First-principles data

(100)-oriented ORbTl surface (P4/nmm, no. 129), film thickness 7.6 Å by SevenNet-l3i5+D3(BJ) (machine-learned potential) → surface energy γ 0.2 J/m²
(110)-oriented zinc-blende mercury(II) selenide surface, film thickness 8.8 Å by r²SCAN+D3(BJ) (remark: doubtful: it includes the strain energy of another functional's geometry) → surface energy γ 0.3 J/m²
(100)-oriented IrO4Ti surface (Cmmm, no. 65), film thickness 9.6 Å by DFT-PBEsol → surface energy γ 1.5 J/m²
PtGe2 (Pnnm), (100) surface, 11.5 Å film by PET-OMAD-S (machine-learned potential) → surface energy γ 1.6 J/m²
(010)-oriented AsGaIn2P2 surface (Imm2, no. 44), film thickness 18.4 Å by vdW-DF-C09 (remark: doubtful: it includes the strain energy of another functional's geometry) → surface energy γ 0.9 J/m²
(11-20)-oriented AlO4ScZn surface (R3m, no. 160), film thickness 8.0 Å by DFT-PBE (remark: doubtful: it includes the strain energy of another functional's geometry) → surface energy γ 1.3 J/m²
(001)-oriented LiO2Ti surface (I4_1/amd, no. 141), film thickness 4.2 Å by r²SCAN+rVV10 (remark: doubtful: it includes the strain energy of another functional's geometry) → surface energy γ 1.2 J/m²
(110)-oriented CsCl-type CuY surface, film thickness 12.1 Å by DFT-PBE (remark: doubtful: it includes the strain energy of another functional's geometry) → surface energy γ 1.1 J/m²